1. film of I-4 Ni3P(110) on Fm-3m LiF(100): r2SCAN+rVV10 (remark: this method failed a lab check: work of separation) work of separation 0.380 J/m²
2. Nb(110) in contact with orthorhombic perovskite-structured CaTiO3(100): r2SCAN+rVV10 (remark: this method failed a lab check: a work of adhesion's change between two substrates) work of separation 2.17 J/m², work of adhesion (at most twice the metal's surface energy) 2.17 J/m², contact angle 97.2 degrees
3. I4/mmm In(101) on I4/mmm Sr3Ti2O7(001): r2SCAN+rVV10 (remark: this method failed a lab check: work of separation) work of separation 0.689 J/m²
4. film of P-3m1 Ge2Sb2Te5(0001) on P-3m1 BaMg2Sb2(0001): r2SCAN+rVV10 work of separation 0.417 J/m², shortest distance across 3.04 Å, interface dipole 6.36e-05 eV